Simulation summary

formula & system & method & remark & energy of the segregated solute minus that of the solute on a substitutional site in bulk Ru [eV] \\
\hline
Al impurity at the (11-21) symmetric tilt boundary with [1-100] tilt axis in hexagonal close-packed Ru & substituting for Ru 0.7 Å from the boundary plane, one solute atom per 0.84 nm² & r2SCAN & this method missed its lab check & -0.57 \\